First-principles data

Compound & Symmetry & Case & Method & Work function [eV] \\
\hline
Ba$_{2}$ZnAl & R3m, #160 & (11-20) face, 4.5 Å film & r2SCAN & 2.40 \\